First-principles data

According to r2SCAN, C2 N2 S2 Sn1 [P-1] (remark: doubtful: it includes the strain energy of another functional's geometry) has an energy of formation of 0.07 eV/atom.